{"compound": "HfTiC2", "space_group": "R-3m", "system": "(10-14) surface", "method": "DFT-r2SCAN", "r²SCAN ΔE_ads(N) [eV]": -0.32}
{"compound": "IrOsMo2N(100) surface", "space_group": "Pmma, No. 51", "system": "slab: large", "method": "DFT-r2SCAN", "r²SCAN ΔE_ads(N) [eV]": -0.91, "r²SCAN ΔE_ads(O) [eV]": -0.06, "r²SCAN adsorption energy difference ΔE_N* − ΔE_O* [eV]": -0.85}